## AlN(0001), with three F for every four top Al atoms, surface Al atom (bonded to F and 3 N; 1.7 Å below the adsorbate-free surface's top heavy atom; one of 3 alike) beside intact adsorbed SiMe3Cl, coverage 1.00 per nm²
r2SCAN ΔSCF on r2SCAN+rVV10 geometries results
remark: its lab check passed, but had no case like this; the slab has an unscreened polarization field; the slab's own field lowers the top's lines by roughly 0.55 eV against the substrate's; at best metastable, as a reacted form is lower; a bond of the surface opens
XPS chemical shift of Al 2p3/2 from the substrate component: -0.31 eV
initial-state component of the Al 2p3/2 binding energy shift with respect to the substrate line: -0.69 eV

## hydroxylated monoclinic HfO2(-111), with 2.3 terminal OH and 2.3 bridging OH per nm², Al atom (in C3H7AlO; bonded to O, and to 3 O of the surface) of the adsorbed product of the step O-H* + O-AlMe(OiPr)* → (O)2Al(OiPr)* + CH4 (earlier: AlMe2(OiPr) monomer binds at O-H and loses Me as CH4), coverage 0.76 per nm²
PBEsol ΔSCF on r2SCAN+rVV10 geometries results
remark: not checked against measurements; the product may have lower forms
Al 2p3/2 core-level shift relative to Al bonded to O and 2 C in gas-phase AlMe2(OiPr): -0.87 eV

## (0001)-oriented α-Al2O3 with its surface hydroxylated to 15.3 bridging OH per nm², Al atom (bonded to 3 C, and to O of the surface) of intact adsorbed Al(iBu)3, coverage = 0.73/nm2
HSE06 ΔSCF on r2SCAN+rVV10 geometries results
remark: its lab check passed, but had no case like this
XPS chemical shift of Al 2p3/2 from the substrate component: -0.82 eV

## α-cristobalite SiO2(101) with 4.9 Q³ silanols/nm², Al atom (bonded to 3 O, and to O of the surface) of intact adsorbed Al(OEt)3, coverage = 0.61/nm2
PBEsol ΔSCF on r2SCAN+rVV10 geometries results
remark: not checked against measurements
core-level Al 2p3/2 binding-energy shift (relative to Al bonded to 3 O in gaseous Al(OEt)3): -0.43 eV